DFT results

PET-MAD-S 1.6 (machine-learned potential) run on CsKF₂ (space group No. 123) finished: energy of formation = -2.86 eV/atom